formula, system, method, remark, longest Ti-Cl bond length within the adsorbate [Å]
Ti(CH3)Cl3 adsorbed on Al-terminated γ-TiAl(110) precovered with 19.0 Ti per nm², 1.37 nm² cell, rev-vdW-DF2, the surface itself rearranges; the layer rearranges into a lower form than its reference; an adsorbed state may be short-lived; it may split as it lands, 2.75